Q: What does r²SCAN give for CaCu2O2 [I41/amd] (-0.8% uniaxial strain along [110])?
A: The energy relative to the unstrained cell is 0.234 meV/atom and the uniaxial stress, positive in tension is -0.516 GPa.

Q: What does Tersoff (force field) give for ordered Ge0.875Si0.125 [P3m1] (-0.5% (0001) biaxial strain)?
A: The energy relative to the unstrained cell is 0.647 meV/atom and the mean in-plane stress, positive in tension is -0.948 GPa.

Task: estimate the MACE-MPA-0 (machine-learned potential) result for ordered Co2Hf0.5Zr0.5Si2 [Cmmm] (uniaxial [010] strain of -1.5%).
Answer: energy relative to the unstrained cell 1.692 meV/atom and uniaxial stress, positive in tension -2.667 GPa

Task: estimate the PBEsol result for ordered Ga0.875Al0.125Sb [Pmm2] (-1.6% (001) biaxial strain).
Answer: energy relative to the unstrained cell 4.191 meV/atom and mean in-plane stress, positive in tension -1.430 GPa